1. YbSi2(112) surface in I4_1/amd, tetragonal: r²SCAN+rVV10 surface energy γ 0.94 J m-2
2. Li2SnS3 in Cc, monoclinic: r²SCAN+rVV10 mass per unit volume 2.90 g cm⁻³, cohesive energy (E_coh) 3.70 eV/atom; vs expt.: Li2SnS3 (monoclinic, C2/c): density 3.507 g/cm³ (X-ray density)
3. LaHfN2 in R-3m, (10-14) surface: RPBE (remark: on (10−14), nearest to La and N) RPBE energy of CH4 fragments coadsorbed on neighboring sites 0.46 eV
4. TaSBr in P-3m1: HSE06+D3 net spin moment 0.00 Bohr magnetons per atom
5. Ra2Pd2AgTl(10-1) surface in Cm, monoclinic: DFT-r2SCAN surface energy γ 0.38 J m-2
6. Sr2ZnN2 in I4/mmm: DFT-HSE06 calculated Eg 1.69 eV
7. B20 RhGe in P213: DFT-r2SCAN mass per unit volume 9.85 g cm⁻³, E_compound − E_competing phases 68 meV atom⁻¹, cohesive energy (E_coh) 5.14 eV/atom, DOS(EF) 0.15 per eV per atom; vs expt.: RhGe (Pnma): density 9.8 g/cm³
8. alpha-AlF3(11-20) surface in R-3c, rhombohedral: r²SCAN+rVV10 surface energy γ 1.27 J m-2
9. antiperovskite Li3OBr: an optimally tuned hybrid with spin-orbit coupling calculated Eg 7.04 eV
10. BaAl4 in I4/mmm, tetragonal: r²SCAN+rVV10 net spin moment 0.00 Bohr magnetons per atom
11. BaSbO2I in P4/nmm, tetragonal: r²SCAN+rVV10 volume per atom 23.6 Å³ per atom
12. HoRh2Ge2 in I4/mmm, tetragonal: DFT-r2SCAN mass per unit volume 9.93 g cm⁻³, E_compound − E_competing phases -20 meV atom⁻¹, DOS(EF) 0.47 per eV per atom